DFT-r2SCAN predicts that monoclinic Ga3Ta2Ti4C3 in C2/c, no. 15 has a volume of 13.8 Å³ per atom. r²SCAN+rVV10 predicts that C32H28Cl2CuN4 in P-1 has a site moments (Cu) of 0.59 μB and a site moments (Cl) of 0.10 μB. DFT-r2SCAN gives filled skutterudite Ru4PrP12 a reflectance (450 nm) of 43 %, a reflectance (550 nm) of 43 %, a reflectance (633 nm) of 45 % and a reflectance (650 nm) of 45 %. DFT-r2SCAN predicts that CaMg5Sn2 in Immm has a unscreened plasma energy of free electrons of 2.96 eV, a least unscreened plasma energy over polarisations of 2.66 eV, a lowest plasmon of 11.87 eV, a sunlight absorbed by an opaque piece of 43 %, a daylight through a 10 nm film of 14 % and a width of hyperbolic range of 0.00 eV. DFT-r2SCAN predicts that orthorhombic RhY3 in Cmcm, no. 63 has a volume of 27.3 Å³ per atom. DFT-r2SCAN gives monoclinic HfAgSi2O7 in C2, no. 5 a mean Bader charge (Ag) of 1.09 e, a mean Bader charge (Hf) of 2.80 e, a mean Bader charge (Si) of 3.33 e and a mean Bader charge (O) of -1.51 e. DFT-r2SCAN gives cubic GaIrTi6 in Pm-3, no. 200 a plasma frequency of 2.55 eV, a rms Fermi velocity of 2.57 ×10⁵ m/s, a resistivity times mean free path of 20.7 ×10⁻¹⁶ Ω m² and a spin polarisation of current of 21 %. DFT-r2SCAN gives monoclinic Pd6P in P2_1/c, no. 14 a bulk modulus of 165 GPa.